Calculated properties

Crystal	Method	Remark	Result	measured
Pd (111) (Fm-3m) on top of MoS2 (0001) (R3m)	r²SCAN+rVV10 with HSE06 band edges	this method failed a lab check: a barrier's change between two metals on one substrate	Schottky barrier Φn 0.800 eV; Schottky barrier Φp 0.611 eV	Pd on MoS2: Schottky barrier for electrons = 0.23 eV (3 nm thick flake, transistor transfer characteristics), Schottky barrier for holes = 0.95 eV (3 nm thick flake, FET transfer characteristics)
NiMnSb (100) (F-43m) on top of Sr3As4 (110) (Fdd2)	r²SCAN+rVV10 with HSE06 band edges	this method failed a lab check: a barrier's change between two metals on one substrate	Schottky barrier Φn 0.418 eV; Schottky barrier Φp 0.712 eV	-
Fm-3m Al(100) on P4/nmm SnO(001)	r²SCAN+rVV10 with HSE06 band edges	this method failed a lab check: a barrier's change between two metals on one substrate	Schottky barrier Φn -0.184 eV; Schottky barrier Φp 0.427 eV	-
Pt (100) (Fm-3m) on top of In2Si2O7 (110) (C2/m)	r²SCAN+rVV10 with HSE06 band edges	this method failed a lab check: a barrier's change between two metals on one substrate	Schottky barrier Φn 1.39 eV; Schottky barrier Φp 3.39 eV	-
NbSi2 (10-10) (P6222) on top of ZrO2 (101) (P42/nmc)	r²SCAN+rVV10 with HSE06 band edges	this method failed a lab check: a barrier's change between two metals on one substrate	Schottky barrier Φn 1.49 eV; Schottky barrier Φp 4.20 eV	-
Ag (111) (Fm-3m) on top of MoS2 (0001) (P63/mmc), lattice match 2	r²SCAN+rVV10 with HSE06 band edges	this method failed a lab check: a barrier's change between two metals on one substrate	Schottky barrier Φn 0.374 eV; Schottky barrier Φp 1.07 eV	-
P21/c MoO2(10-1) on F-43m BAs(110)	r²SCAN+rVV10 with HSE06 band edges	this method failed a lab check: a barrier's change between two metals on one substrate	Schottky barrier Φn 1.62 eV; Schottky barrier Φp 0.130 eV	-
NiB (010) (Cmcm) on top of AlGa3N4 (010) (Cm) [wurtzite (11-20)]	r²SCAN+rVV10 with HSE06 band edges	this method failed a lab check: a barrier's change between two metals on one substrate	Schottky barrier Φn 1.77 eV; Schottky barrier Φp 1.96 eV	-
Nb (100) (Im-3m) on top of SrY2O4 (001) (Pnma)	r²SCAN+rVV10 with HSE06 band edges	this method failed a lab check: a barrier's change between two metals on one substrate	Schottky barrier Φn 0.928 eV; Schottky barrier Φp 4.37 eV	-
Tb deposited on AlP (110)	r²SCAN with HSE06 band edges	this method failed a lab check: a barrier's change between two contacts on one III–V crystal; this method failed a lab check: a barrier's change between two nitrides or other such compounds on Si or Ge; 4f levels left out	Schottky barrier Φn 0.503 eV; Schottky barrier Φp 1.75 eV	-
Au (111) (Fm-3m) on top of LiOH (001) (P4/nmm)	r²SCAN+rVV10 with HSE06 band edges	this method failed a lab check: a barrier's change between two metals on one substrate	Schottky barrier Φn 4.49 eV; Schottky barrier Φp 1.70 eV	-
TaS2 (0001) (P63/mmc) on top of ScF3 (110) (Pm-3m)	r²SCAN+rVV10 with HSE06 band edges	this method failed a lab check: a barrier's change between two metals on one substrate	Schottky barrier Φn 2.91 eV; Schottky barrier Φp 5.88 eV	-
Cmcm CaAg(010) on P-3m1 SrMg2Bi2(0001)	r²SCAN+rVV10 with HSE06 band edges	this method failed a lab check: a barrier's change between two metals on one substrate	Schottky barrier Φn 0.510 eV	-
a-Ti0.7Si0.3O2/GaN	r²SCAN with hybrid band edges	a learned potential made the glass; this method failed a lab check: barrier for electrons	conduction band discontinuity (Ti0.7Si0.3O2 relative to GaN) 1.27 eV	-
Au (110) (Fm-3m) on top of NaInSe2 (01-12) (R-3m), lattice match 3	r²SCAN+rVV10 with HSE06 band edges	this method failed a lab check: a barrier's change between two metals on one substrate	Schottky barrier Φn 0.308 eV; Schottky barrier Φp 1.47 eV	-
Au (111) (Fm-3m) on top of Ba5Nb4O15 (0001) (P-3m1)	r²SCAN+rVV10 with HSE06 band edges	this method failed a lab check: a barrier's change between two metals on one substrate	Schottky barrier Φn 1.66 eV; Schottky barrier Φp 2.44 eV	-
Ni2Si deposited on AlP (001)	r²SCAN with HSE06 band edges	this method failed a lab check: a barrier's change between two contacts on one III–V crystal; this method failed a lab check: a barrier's change between two nitrides or other such compounds on Si or Ge	Schottky barrier Φn 0.695 eV; Schottky barrier Φp 1.56 eV	-
LaSe (100) (Fm-3m) on top of Si3N4 (10-10) (P63/m)	r²SCAN+rVV10 with HSE06 band edges	this method failed a lab check: a barrier's change between two metals on one substrate	Schottky barrier Φn 3.07 eV; Schottky barrier Φp 2.72 eV	-
Sr deposited on AlSb (001)	r²SCAN with HSE06 band edges	this method failed a lab check: a barrier's change between two contacts on one III–V crystal; this method failed a lab check: a barrier's change between two nitrides or other such compounds on Si or Ge	Schottky barrier Φn 0.354 eV; Schottky barrier Φp 1.22 eV	-
Sb deposited on InGaP2 (110)	r²SCAN with HSE06 band edges	this method failed a lab check: a barrier's change between two contacts on one III–V crystal; this method failed a lab check: a barrier's change between two nitrides or other such compounds on Si or Ge	Schottky barrier Φn 0.842 eV; Schottky barrier Φp 0.891 eV	-
Ag (110) (Fm-3m) on top of BaTiO3 (110) (P4mm), lattice match 2	r²SCAN+rVV10 with HSE06 band edges	this method failed a lab check: a barrier's change between two metals on one substrate	Schottky barrier Φn 0.0710 eV; Schottky barrier Φp 3.21 eV	-
Ni(001) on KCl(110) (rock salt structure)	r²SCAN+rVV10 with HSE06 band edges	-	Schottky barrier Φn 2.25 eV	-
Fm-3m Pt(111) on R-3c InBO3(10-11), fit 2	r²SCAN+rVV10 with HSE06 band edges	this method failed a lab check: a barrier's change between two metals on one substrate	Schottky barrier Φn 1.88 eV; Schottky barrier Φp 2.88 eV	-
NbN (100) (Fm-3m) on top of Rb2HgO2 (001) (I4/mmm)	r²SCAN+rVV10 with HSE06 band edges	this method failed a lab check: a barrier's change between two metals on one substrate	Schottky barrier Φn 2.00 eV; Schottky barrier Φp 1.39 eV	-